DFT results

Formula & Functional & Energy relative to the initial configuration [eV] \\
\hline
Si: the Si(001) surface with 1 C, 1 O and 2 H added, and 1 Si removed, structure 91c06b & PBEsol & 0.02 \\
AlN: AlN with 1 C, 1 Sc and 3 H added, and 1 Al removed, structure ecbf4f & r2SCAN & -3.97 \\
HfO2: polar orthorhombic HfO2 with 1 La and 1 Zr added, and 2 Hf and 1 O removed, in charge state −2, structure 65fd58 & PBEsol & -0.33 \\
Ge: germanium with 2 C and 1 P added, and 4 Ge removed, in charge state +1, structure 2f3612 & PBEsol & 0.68 \\
SiC: 4H-SiC with 1 C and 1 N added, and 2 Si removed, structure 9a528d & PBEsol & -0.30 \\
Ru: the Ru(0001) surface with 1 Cl, 1 O and 2 H added, structure 08bd7f & PBEsol & -0.18 \\